DFT-LDA gives ordered InP0.5As0.5 (P3m1) (-1.5% uniaxial strain along [0001]) (remark: without LO-TO splitting) a highest-frequency Γ mode without LO–TO splitting of 317 cm⁻¹. DFT (PBEsol) gives Ga2CS (R3m) (+2% uniaxial strain along [0001], other dimensions held) (remark: without LO-TO splitting) a highest-frequency Γ mode without LO–TO splitting of 622 cm⁻¹. r2SCAN meta-GGA predicts that AlGaCO (R3m) (remark: without LO-TO splitting) has a highest-frequency Γ mode without LO–TO splitting of 710 cm⁻¹. LDA+U gives ferroselite (iron diselenide) (-1% biaxial strain in the (010) plane) (remark: without LO-TO splitting) a highest-frequency Γ mode without LO–TO splitting of 349 cm⁻¹. DFT (PBE) predicts that Sc6AlN7 (C2/m) (remark: without LO-TO splitting) has a highest-frequency Γ mode without LO–TO splitting of 631 cm⁻¹. PET-OMAD-S (machine-learned potential) gives RbBiO3 (Pm-3m) (remark: without LO-TO splitting) a highest-frequency Γ mode without LO–TO splitting of 494 cm⁻¹. PET-OMat-S (machine-learned potential) predicts that HfZrAs3Se (P4mm) (remark: without LO-TO splitting) has a highest-frequency Γ mode without LO–TO splitting of 221 cm⁻¹. PET-OMat-S (machine-learned potential) gives Mg2Hg2TeSe3 (R3m) (remark: without LO-TO splitting) a highest-frequency Γ mode without LO–TO splitting of 295 cm⁻¹. DFT (PBEsol) gives HgMg2SeTe2 (P3m1) (remark: without LO-TO splitting) a highest-frequency Γ mode without LO–TO splitting of 287 cm⁻¹. PET-MAD-S 1.6 (machine-learned potential) predicts that ordered Sc0.5In0.5N (P4/mmm) (remark: without LO-TO splitting) has a highest-frequency Γ mode without LO–TO splitting of 519 cm⁻¹. rev-vdW-DF2 gives WAl (Cmmm) (remark: without LO-TO splitting) a highest-frequency Γ mode without LO–TO splitting of 353 cm⁻¹. r2SCAN meta-GGA gives an isolated sheet of ZrS2 (zirconium disulphide) (remark: without LO-TO splitting) a highest-frequency Γ mode without LO–TO splitting of 347 cm⁻¹.